Simulation summary

crystal  space group  system  method  remark  result
Ru2IrCo  P-6m2  -  HSE03  doubtful: the cells may be in different spin or electronic states, so their differences needn't come from the stated change  degree of spin polarisation around EF -6.90 %
BaAl2Si2(101) surface  I4/mmm, #139  film thickness 8.0 Å  SOGGA  -  density of states within about 0.2 eV of the Fermi energy 0.301 states/eV per atom
ZrIn2  I41/amd  (001) surface, 20.3 Å film  MACE-MPA-0 (machine-learned potential)  -  surface energy 1.0 J/m^2
WMo2VTe8  P3m1  neutral Te vacancy (site 6 of 8), 36-atom cell  r2SCAN0  -  computed largest Eg near the Fermi energy 1.275 eV; computed E_gap (HOMO-LUMO) 1.275 eV; M_tot per cell 5 μB; highest spin magnetic moment among all atomic sites 2.237 μB
Ti2VNb2Cr2  C2/m, #12  -  mBEEF  doubtful: it includes the strain energy of another functional's geometry  mixing energy relative to Ti3Nb2Cr2 and V3Nb2Cr2 in the C2/m structure 28.44 meV/atom
monoclinic InVO4  C2/m, #12  -  PBEsol+SOC  -  computed largest Eg near the Fermi energy 3.051 eV; computed E_gap (HOMO-LUMO) 3.051 eV
Ti3Ir2CuGaAl2  Amm2, #38  Ga_Ir^{×} defect, 27-atom host supercell  DFT (r2SCAN)  -  mean outward displacement of first-shell atoms from the defect site 0.025 Å; max. displacement of host atoms 0.060 Å
RaAlO6I  P312  neutral O interstitial, 27-atom cell, from the pure elements  hybrid DFT (HSE06)  doubtful: it includes the strain energy of another functional's geometry  E_f 3.2 eV
Ti4Nb2CN5(100) surface  C2/m, #12  film thickness 13.6 Å  DFT-PBEsol  -  surface energy 2.7 J/m^2
Fe2Pt5Pd5  C2/m, #12  Va_Pd^{×} defect (next to 2 Fe, 4 Pd and 6 Pt), 36-atom host supercell  DFT (r2SCAN)  -  density of states within about 0.4 eV of the Fermi energy 0.782 states/eV per atom; degree of spin polarisation around EF -15.14 %; M_tot per cell 29.89 μB; highest spin magnetic moment among all atomic sites 3.573 μB
ordered CdS0.75Se0.25  R3m, #160  -  HSE12s  -  computed largest Eg near the Fermi energy 1.715 eV; computed E_gap (HOMO-LUMO) 1.715 eV
YCuSnS3  Ama2, #40  -  LAK  doubtful: it includes the strain energy of another functional's geometry  ΔHf -1.2 eV atom⁻¹
H4NI  P4/nmm  sheet, 2 layers  r2SCAN+D3(BJ)  -  E_vac − E_CBM 2.4 eV
LaBrI2  Cmcm, #63  -  r2SCAN+D3(BJ)  -  cell volume per atom 37 Å³/atom
Sn3Si3Ge8  Cm, #8  -  DFT (r2SCAN)  -  calculated density 4.950 g cm⁻³; mean NN distance 2.455 Å; a-axis lattice constant 13.64 Å; cell parameter along the b axis 4.102 Å; cell parameter along the c axis 12.31 Å; β (conventional cell) 95.64 °
Pt8GaCu7  P2/m, #10  two widely spaced dopants  PET-OMAD-S (machine-learned potential)  doubtful: the cell, or its vacuum, may be too small for this result  pair association energy (negative favors association) 0.049 eV
D022 MoNi3  -  Va_Mo^{×} defect, 36-atom supercell, Mo-rich conditions  MS1  doubtful: it includes the strain energy of another functional's geometry  E_f 1.8 eV
La2ScAlO6  P21/c, #14  Pb_Al defect, 1 out of 4  hybrid DFT (HSE06)  -  computed largest Eg near the Fermi energy 2.523 eV; computed E_gap (HOMO-LUMO) 0.730 eV; M_tot per cell 1 μB; highest spin magnetic moment among all atomic sites 0.233 μB
FeCoPt5Ni3  Cm, #8  -  DFT-PBEsol  -  ΔHf -0.1 eV atom⁻¹
Yb2OS2  P21/c, #14  -  DFT (r2SCAN)  -  a-axis lattice constant 8.121 Å; cell parameter along the b axis 6.721 Å; cell parameter along the c axis 6.738 Å; calculated density 7.808 g cm⁻³; mean NN distance 2.392 Å; β (conventional cell) 99.63 °
Fe7InN2  Fm-3m, #225  -  hybrid DFT (HSE06)  -  highest spin magnetic moment among all atomic sites 3.176 μB
MnFe3Se4  P-42m, #111  In_Mn defect, 1 out of 4  hybrid DFT (HSE06)  -  M_tot per cell 2 μB; highest spin magnetic moment among all atomic sites 3.810 μB
W2Co3Cu2Ni  C2, #5  -  SevenNet-0 (machine-learned potential)  -  ΔHf 0.1 eV atom⁻¹
HfCrFeAl  F-43m  neutral Al-on-Hf antisite, 32-atom cell  SCAN+rVV10  doubtful  M_tot per cell 23 μB; highest spin magnetic moment among all atomic sites 3.485 μB
VMnRuZn  F-43m, #216  Mo_Ru defect, 1 out of 8  DFT-PBEsol  doubtful  density of states within about 0.4 eV of the Fermi energy 0.742 states/eV per atom; degree of spin polarisation around EF -52.93 %; M_tot per cell 16.92 μB; highest spin magnetic moment among all atomic sites 2.575 μB
RbSbO2  C2/c, #15  Va_Sb^{×} defect, 32-atom host supercell  hybrid DFT (HSE06)  -  mean outward displacement of first-shell atoms from the defect site 0.894 Å; max. displacement of host atoms 2.266 Å
BaSn2Ge2  I4/mmm, #139  Ca_Ba defect, 1 out of 5  r2SCAN+SOC  doubtful  substitution energy 1.1 eV
Pd10Au2In3Bi  Pmmm, #47  -  DFT (r2SCAN)  doubtful  density of states within about 0.4 eV of the Fermi energy 0.306 states/eV per atom
Ca9In3O2  P-3m1, #164  Ge_In defect (site 2 of 2), 1 out of 6  DFT (r2SCAN)  -  density of states within about 0.4 eV of the Fermi energy 0.595 states/eV per atom
Ti2W  P-3m1, #164  Nb_Ti defect, 1 out of 36  PET-OMat-S (machine-learned potential)  -  substitution energy 0.1 eV
WFePt2  I4/mmm  (100) surface, 5.7 Å film  vdW-DF-C09  -  workfunction 4.9 eV
Ti2RuAl3  P63/mmc, #194  Va_Ti^{×} defect, 36-atom host supercell  DFT (r2SCAN)  -  density of states within about 0.4 eV of the Fermi energy 0.759 states/eV per atom